Formula & Space group & System & Theory & Electron affinity (EA) [eV] \\
\hline
β-mercuric sulfide & F-43m & (110) facet, t_film = 14.6 Å & HSE06 & 4.9 \\